First-principles data

Crystal; Case; Functional; Remark; Result
(100)-oriented 180° domain boundary in polar orthorhombic ZrO2, space group Pca2_1; biaxially strained by -1% in the plane normal to the polar axis, with the tetragonal pattern kept and the polar layers offset by half a cell; r²SCAN+rVV10; not checked against measurements; "DW energy 404.8 mJ/m²; domain-wall migration barrier for a one-step shift of the whole wall, with O staying in its cation tetrahedron 3.7 mJ/m²; electric field at which the rigid-wall migration barrier vanishes at 0 K, with oxygen staying inside its cation tetrahedron 0.31 MV/cm; polarization discontinuity across the wall, O retained in its cation tetrahedron 114.3 μC/cm2; domain-wall expansion (wall-normal) -4 pm"
the 180° domain wall on (010) in polar orthorhombic (Pca21) HfO2; with the tetragonal pattern reversed and the polar layers in register, which is locally Pbca, strained across the polar axis by 0% along a and +1.5% along b; GGA-PBEsol; not checked against measurements; "DW energy -17.4 mJ/m²; domain-wall migration barrier for a one-step shift of the whole wall, with O staying in its cation tetrahedron 548.0 mJ/m²; polarization discontinuity across the wall, O retained in its cation tetrahedron 104.4 μC/cm2"